crystal; space group; theory; remark; result
BaK2S4Sn; #8; r²SCAN+rVV10; -; formation energy -1.45 eV per atom
PTc; #187; r2SCAN; -; formation energy -0.55 eV per atom
AsHgKRu; #129; r2SCAN; -; "density 6.60 g/cm³; energy above competing phases 13 meV/atom; cohesive energy 3.02 eV/atom; states at Fermi level 0.38 per eV per atom"
K2PdSe2; #71; optB86b-vdW; -; volume 26.6 Å³ per atom
potassium pentavanadate; #157; HSE06; -; calculated least direct gap 3.62 eV
CuPb4Te5Tl; #82; r2SCAN; -; "electron mass in the lightest direction 0.18 mₑ; electron mass in the heaviest direction 0.29 mₑ; density-of-states mass of the electrons 0.611 mₑ; electrons' distance to the next band at their edge 0.41 eV; hole mass in the lightest direction 0.488 mₑ; hole mass in the heaviest direction 0.772 mₑ"
CeGePd; #62; r2SCAN; -; formation energy -0.96 eV per atom
H3MoTa; #129; r2SCAN; -; magnetic moment 0.00 μB per atom
YPbH; P-6m2; r²SCAN, intrinsic part, bands filled at 300 K; -; "spin Hall conductivity in r2SCAN 293 ħ/e S/cm; spin Hall conductivity in r2SCAN with the spin along its own flow 232 ħ/e S/cm"
SmOI; R-3m; HSE06; 4f levels left out; calculated least direct gap 3.50 eV
Cs2ZrF6; Fm-3m; PBEsol; -; calculated band gap 7.25 eV
LiNaSe3Ti; #8; r2SCAN; -; volume 22.0 Å³ per atom
stannite CZGeS; #121; r2SCAN; -; volume 18.5 Å³ per atom
CdNa2O4Si; #121; PBEsol, with HSE06's band energies; -; "momentum relaxation time of electrons 17 fs; electron mobility from full matrix elements, along the best axis 74 cm²/(V s); electrons' density-of-states mass on HSE06's bands 0.42 mₑ; weighted electron mobility, the mobility times the density-of-states mass to the power 3/2 19 cm²/(V s); electron mobility along c, where the crystal is tetragonal, trigonal or hexagonal 60 cm²/(V s); acoustic phonons' share of the electrons' resistance, to the nearest 5% 20 %"
CdCu2Pd; #123; r2SCAN; -; formation energy -0.15 eV per atom
TlSCl7; P3; r2SCAN; -; "density 2.52 g/cm³; energy above competing phases 38 meV/atom; cohesive energy 2.07 eV/atom"
MoPt; Pmma; anisotropic Eliashberg theory in PBEsol; -; superconducting temperature by anisotropic Eliashberg theory 1.8 K
SnWO4; Pnna; DD-r²SCANH with spin-orbit coupling; -; excess of the least direct gap over the band gap by DD-r2SCANH 0.02 eV
Li2CaGe2; R-3m; linear response in PBEsol; -; electron-phonon coupling λ 0.22
AgC2Li; #187; r²SCAN+D4; -; volume 16.1 Å³ per atom
thallous selenite; #9; r2SCAN; -; "electron mass in the lightest direction 0.74 mₑ; electron mass in the heaviest direction 1.78 mₑ; density-of-states mass of the electrons 2.20 mₑ; electrons' distance to the next band at their edge 0.63 eV; electrons' least distance to the next band, among the states near their edge 0.30 eV; hole mass in the lightest direction 1.28 mₑ"
I3O6RbTl2; #8; r2SCAN; -; "density 5.78 g/cm³; energy above competing phases 20 meV/atom; cohesive energy 2.90 eV/atom"
Li3BiBrCl5; P1; PBEsol; -; calculated least direct gap 3.86 eV
CSbTh2; #166; vdW-DF3-opt2; -; magnetic moment 0.00 μB per atom